Calculated properties

According to r2SCAN with HSE06's shift, amorphous Ge14Sb14As8Te64 (remark: a learned potential made the glass) has a n at 1550 nm of 4.643.
According to r2SCAN with HSE06's shift, GeSiTeSe glass (atomic ratio Ge:Si:Te:Se = 11:5:68:16) (remark: a learned potential made the glass) has a n at 1550 nm of 4.062.
At the r2SCAN with HSE06's shift level, amorphous Ge9Te84S7 (remark: a learned potential made the glass) shows a n at 1550 nm of 4.536.
According to r2SCAN with HSE06's shift, SbTe4 glass (remark: a learned potential made the glass) has a n at 1550 nm of 5.204.
At the r2SCAN with HSE06's shift level, amorphous Ge16Se75S9 (remark: a learned potential made the glass) shows a n at 1550 nm of 2.476.
According to r2SCAN with HSE06's shift, amorphous Ge29Sb19Se29Te23 (remark: a learned potential made the glass) has a n at 1550 nm of 4.208.
According to r2SCAN with HSE06's shift, GeSbTeSe glass (atomic ratio Ge:Sb:Te:Se = 40:17:31:12) (remark: a learned potential made the glass) has a n at 1550 nm of 4.842.
According to r2SCAN with HSE06's shift, amorphous Sb55Ge10Te26Se9 (remark: a learned potential made the glass) has a n at 1550 nm of 5.352.
At the r2SCAN with HSE06's shift level, GeSiTe glass (atomic ratio Ge:Si:Te = 29:28:43) (remark: a learned potential made the glass) shows a n at 1550 nm of 3.904.
According to r2SCAN with HSE06's shift, GeTeSe glass (atomic ratio Ge:Te:Se = 35:30:35) (remark: a learned potential made the glass) has a n at 1550 nm of 3.393.
At the r2SCAN with HSE06's shift level, InGeS glass (atomic ratio In:Ge:S = 19:10:71) (remark: a learned potential made the glass) shows a n at 1550 nm of 2.297.